Computed values

the gas-phase reaction SiF2(CH3)2 → SiF2CH3 + CH3 was studied in a collision-limit estimate on PBE0-D3(BJ) with Lindemann falloff (remark: not checked against measurements), where its decadic logarithm of the maximum rate coefficient in s⁻¹ at 300 °C in 100 Pa of N$_2$ equals -17.2. Within a collision-limit estimate on CCSD(T)//PBE0-D3(BJ) with Lindemann falloff, the gas-phase reaction MoH2Cp2 → MoHCp2 + H (remark: not checked against measurements) is found to have a decadic logarithm of the maximum rate coefficient in s⁻¹ at 300 °C in 100 Pa of N$_2$ of -9.2. Within a collision-limit estimate on PBE0-D3(BJ) with Lindemann falloff, the gas-phase reaction Al(CH3)I2 → Al(CH3)I + I (remark: not checked against measurements) is found to have a decadic logarithm of the maximum rate coefficient in s⁻¹ at 300 °C in 100 Pa of N$_2$ of -13.4. Within transition-state theory on CCSD(T)//PBE0-D3(BJ) with Lindemann falloff, the gas-phase reaction Al(acac)Cl2 → Al(CH3)Cl2 + CH3C(O)CHCO (acac: acetylacetonate) (remark: the same calculation in ωB97M-V missed its lab check on main-group rates; the saddle lies below the separated products; a bond opens before this saddle, over an unknown barrier) is found to have a decadic logarithm of the maximum rate coefficient in s⁻¹ at 300 °C in 100 Pa of N$_2$ of -12.7. Within a collision-limit estimate on CCSD(T)//PBE0-D3(BJ) with Lindemann falloff, the gas-phase reaction CH3C(CH2)NH2 → CH2C(CH2)NH2 + H (remark: not checked against measurements; the program warned about an electronic state) is found to have a decadic logarithm of the maximum rate coefficient in s⁻¹ at 300 °C in 100 Pa of N$_2$ of -18.7. Within a collision-limit estimate on ωB97M-V//PBE0-D3(BJ) with Lindemann falloff, the gas-phase reaction SiI3CH2CHCH2 → SiI2CH2CHCH2 + I (remark: not checked against measurements) is found to have a decadic logarithm of the maximum rate coefficient in s⁻¹ at 300 °C in 100 Pa of N$_2$ of -9.2. Within a collision-limit estimate on CCSD(T)//PBE0-D3(BJ) with Lindemann falloff, the gas-phase reaction WOCl3 → WCl3 + O (remark: not checked against measurements) is found to have a decadic logarithm of the maximum rate coefficient in s⁻¹ at 300 °C in 100 Pa of N$_2$ of -44.8. the gas-phase reaction cyclo[C(CH2)CHCHCHCH] → cyclo[C(CH2)CHCCHCH] + H was studied in a collision-limit estimate on ωB97M(2)//PBE0-D3(BJ) with Lindemann falloff (remark: not checked against measurements), where its decadic logarithm of the maximum rate coefficient in s⁻¹ at 300 °C in 100 Pa of N$_2$ equals -27.4.